Calculations on an In atom (bonded to 5 O; to 6 O without the defect; 2.50 Å from the defect) at an O vacancy (charge 0; the missing O was bonded to 2 In and 1 Ga; nearest metals Ga at 1.4 Å, In at 2.1 Å, In at 2.5 Å, Ga at 2.9 Å and Ga at 3.3 Å) in a-In-Ga-O (cation ratio In:Ga = 1:2) with LAK on r2SCAN geometries (remark: such values missed their lab check, which had only other elements; a learned potential made the glass) yield a ¹¹⁵In nuclear quadrupole coupling constant (C_Q) of 168 MHz.

Calculations on an In atom (neighbours O at 2.00, 2.11, 2.13, 2.30 and 2.36 Å; nearest metal Ga at 3.03 Å; 2.39 Å from the defect) at an O vacancy (charge +2; the missing O was bonded to 2 In and 2 Ga; nearest metals Ga at 2.2 Å, In at 2.4 Å, In at 2.5 Å, Ga at 3.0 Å and Ga at 3.3 Å) in amorphous 2:3:1 indium-gallium-zinc oxide with LAK on r2SCAN geometries (remark: such values missed their lab check, which had only other elements; a learned potential made the glass) yield a ¹¹⁵In nuclear quadrupole coupling constant (C_Q) of 212 MHz and an EFG tensor asymmetry of 0.54.

With HSE06 on r2SCAN geometries, we obtain for an In atom (bonded to 6 O; 2.92 Å from the defect) at two interstitial H from a split H2 (charge 0; as one H on metal and a hydroxyl; the metals nearest to either H are In at 1.8 Å, In at 2.6 Å, In at 2.6 Å, In at 2.6 Å and In at 2.7 Å) in amorphous 4:1:1 indium-gallium-zinc oxide (remark: such values missed their lab check, which had only other elements; a learned potential made the glass) a ¹¹⁵In nuclear quadrupole coupling constant (C_Q) of -192 MHz.

With HSE06 on r2SCAN geometries, we obtain for an In atom (bonded to 6 O; 3.16 Å from the defect) at interstitial H (charge -1; as H on metal; nearest metals In at 1.8 Å, In at 1.9 Å, Zn at 2.6 Å, In at 3.2 Å and Zn at 3.5 Å) in a-In-Zn-O (cation ratio In:Zn = 2:1) (remark: such values missed their lab check, which had only other elements; a learned potential made the glass; usually not the lowest form at this charge) a ¹¹⁵In nuclear quadrupole coupling constant (C_Q) of 221 MHz.

With LAK on r2SCAN geometries, we obtain for an In atom (bonded to 6 O at 2.19 to 2.37 Å) in a-In-Ga-O (cation ratio In:Ga = 3:1) (quenched sample no. 6, free of defects) (remark: such values missed their lab check, which had only other elements; a learned potential made the glass) a ¹¹⁵In nuclear quadrupole coupling constant (C_Q) of 170 MHz.

With HSE06 on r2SCAN geometries, we obtain for an In atom (bonded to 6 O; 3.39 Å from the defect) at an O vacancy holding one H (charge -1; as H on metal; the missing O was bonded to 1 In and 2 Ga; nearest metals Ga at 1.8 Å, Ga at 2.0 Å, In at 2.4 Å, Ga at 2.8 Å and In at 3.1 Å) in a-In-Ga-O (cation ratio In:Ga = 2:1) (remark: such values missed their lab check, which had only other elements; a learned potential made the glass; it may ionize in a larger cell; metals trap two of the electrons, and in HSE06 such forms are almost never as stable as charge +1) a ¹¹⁵In nuclear quadrupole coupling constant (C_Q) of 152 MHz.

Calculations on an In atom (bonded to 6 O; 3.87 Å from the defect) at an O vacancy with one H 4.1 Å away (charge -1; as H on metal; the missing O was bonded to 2 In and 2 Zn; the metals nearest to the vacant site are Zn at 1.6 Å, In at 1.8 Å, In at 2.5 Å, In at 3.1 Å and Zn at 3.3 Å) in a-In-Zn-O (cation ratio In:Zn = 1:1) with LAK on r2SCAN geometries (remark: such values missed their lab check, which had only other elements; a learned potential made the glass; metals trap two of the electrons, and in HSE06 such forms are almost never as stable as charge +1) yield a ¹¹⁵In nuclear quadrupole coupling constant (C_Q) of 194 MHz.

Calculations on an In atom (bonded to 4 O and 1 H; to 5 O without the defect; 1.99 Å from the defect) at an O vacancy with one H 2.6 Å away (charge -1; as H on metal; the missing O was bonded to 3 In; the metals nearest to the vacant site are In at 1.9 Å, In at 2.2 Å, In at 2.3 Å, In at 2.9 Å and Zn at 3.2 Å) in amorphous 10:1:1 indium-gallium-zinc oxide with r2SCAN (remark: such values missed their lab check, which had only other elements; a learned potential made the glass; it may ionize in a larger cell; metals trap two of the electrons, and in HSE06 such forms are almost never as stable as charge +1) yield a ¹¹⁵In nuclear quadrupole coupling constant (C_Q) of 130 MHz and an EFG tensor asymmetry of 0.88.

Calculations on an In atom (bonded to 5 O at 2.07 to 2.57 Å) in amorphous 3:1:1 indium-gallium-zinc oxide (quenched sample no. 7, free of defects) with r2SCAN with semicore states (remark: such values missed their lab check, which had only other elements; a learned potential made the glass) yield a ¹¹⁵In nuclear quadrupole coupling constant (C_Q) of 247 MHz.

Calculations on an In atom (neighbours O at 2.10, 2.16, 2.16, 2.45 and 2.47 Å; H at 1.83 Å; nearest metal Zn at 3.03 Å; 1.83 Å from the defect) at an O vacancy holding two H (charge 0; as two H on metals; the missing O was bonded to 4 In; nearest metals In at 2.2 Å, In at 2.3 Å, In at 2.4 Å, In at 2.8 Å and Zn at 3.0 Å) in amorphous 2:1:3 indium-gallium-zinc oxide with LAK on r2SCAN geometries (remark: such values missed their lab check, which had only other elements; a learned potential made the glass) yield a ¹¹⁵In nuclear quadrupole coupling constant (C_Q) of 217 MHz and an EFG tensor asymmetry of 0.75.

With HSE06 on r2SCAN geometries, we obtain for an In atom (bonded to 4 O and 2 H; to 4 O without the defect; 1.82 Å from the defect) at an O vacancy holding two H (charge 0; as two H on metals; the missing O was bonded to 1 In and 3 Zn; nearest metals Zn at 1.8 Å, In at 1.8 Å, Zn at 2.2 Å, Zn at 2.7 Å and In at 3.2 Å) in amorphous In-Zn oxide (In:Zn = 1:2) (remark: such values missed their lab check, which had only other elements; a learned potential made the glass; the sign means little, as η is near 1) a ¹¹⁵In nuclear quadrupole coupling constant (C_Q) of 200 MHz.

Calculations on an In atom (bonded to 5 O; 2.65 Å from the defect) at an O vacancy holding one H (charge -1; as H on metal; the missing O was bonded to 1 In, 1 Ga and 2 Zn; nearest metals Zn at 1.6 Å, Ga at 1.7 Å, Zn at 2.0 Å, In at 2.6 Å and Zn at 3.2 Å) in amorphous 4:2:3 indium-gallium-zinc oxide with LAK on r2SCAN geometries (remark: such values missed their lab check, which had only other elements; a learned potential made the glass; it may ionize in a larger cell; metals trap two of the electrons, and in HSE06 such forms are almost never as stable as charge +1) yield a ¹¹⁵In nuclear quadrupole coupling constant (C_Q) of 190 MHz.